First-principles data

WTi (Cmmm) | LDA | average volume per atom: 15.2 Å3/atom
In3PAsSb (Cm) | r²SCAN | average volume per atom: 29.6 Å3/atom
WMoO6 (Pmma) | PBEsol | average volume per atom: 13.9 Å3/atom
WTiSi<sub>4</sub> (F222) | PBE | average volume per atom: 13.9 Å3/atom